DFT results

Crystal & Symmetry & Functional & Remark & ΔH$_{f}$ [eV per atom] \\
\hline
Hg$_{6}$SSe$_{5}$ & Cm & r2SCAN & doubtful & -0.2 \\
ordered In$_{0.5}$Al$_{0.5}$N & P-6m2 & PBEsol & - & -0.4 \\
Sn2SSe & Pmn21 & LDA & - & -0.4 \\
PbAl2ZrO6 & R32 & r2SCAN & doubtful: it includes the strain energy of another functional's geometry & -2.9 \\
TiTa$_{2}$Co$_{9}$ & P4/mmm & PET-OMat-S (machine-learned potential) & - & -0.3 \\
Al2AsSb & R3m & LDA & - & -0.3 \\
ordered GeS$_{0.25}$Se$_{0.75}$ & Pm & rev-vdW-DF2 & - & -0.3 \\
HfS$_{2}$ & I4$_{1}$/amd & PET-MAD-S 1.6 (machine-learned potential) & - & -1.7 \\
Tl$_{2}$BiSbTe$_{4}$ & C2/m & PET-MAD-S 1.6 (machine-learned potential) & - & -0.3 \\
NiPt$_{6}$Ge & P4/mmm & SevenNet-0 (machine-learned potential) & - & -0.2 \\
Ge4SnS3Te2 & I4mm & SevenNet-l3i5 (machine-learned potential) & - & -0.2 \\
Y$_{2}$Ga$_{3}$AlN$_{6}$ & Cm & PBEsol & - & -1.0 \\